| Crystal | Case | Method | Remark | Result |
|---|---|---|---|---|
| Si(001)/SiO2/HfO2 stack on the silicon substrate | interface 3, the second interface of SiO2 with HfO2 | hybrid DFT (HSE06) | one small model of the interface; this method missed its lab check | VB offset (positive when the VBM of a-SiO2 lies above that of a-HfO2) -0.64 eV; conduction band minimum of amorphous HfO2 relative to the conduction band minimum of amorphous SiO2 -1.28 eV |
| stack of SiO2 on the polar faces of 4H-SiC (model 3) | interface 1, the Si face, (0001), of 4H-SiC against SiO2 | hybrid DFT (HSE06) | one small model of the interface; this method missed its lab check | valence band offset (VBM of 4H-SiC less that of amorphous SiO2) 2.53 eV; conduction band offset (CBM of amorphous SiO2 less that of 4H-SiC) 1.81 eV |
| stack of amorphous SiO2 on rutile SnO2(101) | the stack's interface 2 | HISS | one small model of the interface; the same calculation in HSE06 missed its lab check | valence band offset (VBM of rutile SnO2 less that of amorphous SiO2) 0.31 eV; conduction band offset (CBM of amorphous SiO2 less that of rutile SnO2) 4.19 eV |
| single HfSe2 sheet on a polar monolayer Ga2Se3 substrate of the α-In2Se3 structure type | 1×1-on-1×1 interface, polar layer strained to the common lattice, its dipole oriented away from the HfSe2 adjoining its hexacoordinate side | HSE06 on r2SCAN+rVV10 geometries | not checked against measurements | ΔEv (HfSe2 edge minus polar-layer edge) 0.486 eV; energy of the highest HfSe2 valence state with respect to the vacuum underneath the polar layer -4.778 eV; conduction band edge difference (HfSe2 minus polar layer) -0.288 eV; ECB of HfSe2 on the vacuum scale (zero in the vacuum beneath the polar layer) -3.546 eV |
| Si(001)/SiO2/Hf0.5Zr0.5O2 stack on the silicon substrate | interface 3, the second interface of SiO2 with Hf0.5Zr0.5O2 | HISS | one small model of the interface; the same calculation in HSE06 missed its lab check | VB offset (positive when the VBM of a-SiO2 lies above that of a-Hf0.5Zr0.5O2) -0.68 eV; conduction band minimum of amorphous Hf0.5Zr0.5O2 relative to the conduction band minimum of amorphous SiO2 -1.76 eV |
| stack of HfO2/SiO2 on Si0.5Ge0.5(001) strained to Si | interface 3, the second interface of SiO2 with HfO2 | hybrid DFT (HSE06) | one small model of the interface; the alloy is an ordered stand-in; this method missed its lab check | VB offset (positive when the VBM of a-SiO2 lies above that of a-HfO2) -0.64 eV; conduction band minimum of amorphous HfO2 relative to the conduction band minimum of amorphous SiO2 -1.28 eV |
| a stack of SiO2 on Si(001) under 1.5% biaxial tension | interface 2 | hybrid DFT (HSE06) | one small model of the interface; this method missed its lab check | valence band discontinuity, Ev(Si) − Ev(amorphous SiO2) 4.28 eV; ΔEC = EC(a-SiO2) − EC(Si) 2.32 eV |
| a stack of Al2O3 on cation-terminated In0.5Ga0.5As(001) | interface 2, the lower cation-terminated (001) face of In0.5Ga0.5As against Al2O3 | HISS | one small model of the interface; the alloy is an ordered stand-in; the same calculation in HSE06 missed its lab check | ΔEV = EV(In0.5Ga0.5As) − EV(a-Al2O3) 2.41 eV; conduction band edge offset between In0.5Ga0.5As and amorphous Al2O3 (positive when the In0.5Ga0.5As edge is lower) 3.25 eV |
| stack of Al2O3 on Ga-terminated GaAs(001) | interface 1, the upper cation-terminated (001) face of GaAs against Al2O3 | hybrid DFT (HSE06) | one small model of the interface; this method missed its lab check | ΔEV = EV(GaAs) − EV(a-Al2O3) 2.76 eV; conduction band edge offset between GaAs and amorphous Al2O3 (positive when the GaAs edge is lower) 1.43 eV |
| stack of pseudomorphic Si0.75Ge0.25 on Si(001) | the stack's interface 1 | TASK | the same calculation in HSE06 missed its lab check | valence band offset (VBM of Si0.75Ge0.25 less that of Si) 0.25 eV |
| monolayer GaSe-type AlS on a polar monolayer of CuInP2S6 | √3×√3 on 1×1 cells, rotated by 30°, the polar layer strained to fit, the polar layer's dipole away from GaSe-type AlS, which lies on its side without the Cu | optB86b-vdW | not checked against measurements | valence band offset (GaSe-type AlS's edge minus the polar layer's) 0.109 eV; valence band edge of GaSe-type AlS relative to the vacuum below the polar layer -5.919 eV; conduction band offset (GaSe-type AlS's edge minus the polar layer's) 0.653 eV; conduction band edge of GaSe-type AlS relative to the vacuum below the polar layer -3.838 eV |
| single BN sheet on a polar monolayer Ga2Se3 substrate of the α-In2Se3 structure type | √7×√7 on √3×√3 cells, rotated by 11°, the polar layer strained to fit, the polar layer's dipole towards BN, which lies on its fourfold side | HSE06 on r2SCAN+rVV10 geometries | not checked against measurements | ΔEv (BN edge minus polar-layer edge) -1.327 eV; energy of the highest BN valence state with respect to the vacuum underneath the polar layer -8.029 eV |
| stack of Si3N4 on the polar faces of GaN | interface #2, Si3N4 in contact with the (000-1) N face of GaN | DFT (r2SCAN) | one small model of the interface; the same calculation in HSE06 missed its lab check | ΔEV = EV(GaN) − EV(a-Si3N4) -0.37 eV; conduction band edge offset between GaN and amorphous Si3N4 (positive when the GaN edge is lower) 1.56 eV |
| stack of Al2SiO5 on GaN(0001) | interface #2, Al2SiO5 in contact with the (000-1) N face of GaN | TASK | one small model of the interface; the same calculation in HSE06 missed its lab check | ΔEV = EV(GaN) − EV(a-Al2SiO5) 0.77 eV; conduction band edge offset between GaN and amorphous Al2SiO5 (positive when the GaN edge is lower) 2.64 eV |
| a stack of SiO2 on relaxed Si0.5Ge0.5(001) | interface 2 | TASK | one small model of the interface; the alloy is an ordered stand-in; the same calculation in HSE06 missed its lab check | ΔEV = EV(Si0.5Ge0.5) − EV(a-SiO2) 4.02 eV; conduction band edge offset between Si0.5Ge0.5 and amorphous SiO2 (positive when the Si0.5Ge0.5 edge is lower) 3.58 eV |
| Al2O3 deposited on Si(001) | interface 2, the lower (001) face of Si against Al2O3 | DFT (r2SCAN) | one small model of the interface; the same calculation in HSE06 missed its lab check | valence band discontinuity, Ev(Si) − Ev(amorphous Al2O3) 2.83 eV; ΔEC = EC(a-Al2O3) − EC(Si) 0.78 eV |